monoclinic Ge3 O8 Sn1 (C2), substitutional Ga on the Ge site (site 2 of 2), substitution level 1/6 by PBEsol → net spin moment of the cell 1 μB, largest spin moment on one atom 0.171 μB
monoclinic Ba6 S5 Te1 (C2/m), substitutional Sb on the Te site, substitution level 1/4 by r²SCAN+D3(BJ)-ATM → net spin moment of the cell 1 μB, largest spin moment on one atom 0.594 μB